Formula  Symmetry  Case  Theory  Remark  Result
Hg4CdSSe4  Imm2  (100) facet, film 8.6 angstroms in thickness  mBEEF  -  electron affinity χ 4.88 eV
vanadium(IV) selenide (VSe2)  P6_3/mmc  neutral selenium vacancy (site 2 of 2), 36-atom supercell  r²SCAN+D3(BJ)  -  average outward movement of the atoms coordinating the defect site 0.394 Å; greatest distance moved by any host atom 1.524 Å
BaAl2S4  P4/nbm  (100) surface, 7.7 Å film  rev-vdW-DF2  -  electron affinity χ 3.25 eV
In2Al2BAs5  R3m  (11-20) surface, 6.0 Å film  TM  -  E_vac − E_VBM 4.70 eV
Cr2C  R-3m  -  AM05  -  density of states N(E) averaged over approximately EF ± 0.4 eV 0.896 states/eV per atom
InTa3B2  P6_3/mmc  neutral indium vacancy, 36-atom supercell  MS-B86bl  -  density of states N(E) averaged over approximately EF ± 0.4 eV 0.403 states/eV per atom
MnInF3  Ama2  -  HSE06  not the ground state  magnetic moment 1.00 μB/atom
MnFe6Al5  Cmmm  -  HSE06  doubtful: it includes the strain energy of another functional's geometry  E_f 0.13 eV/atom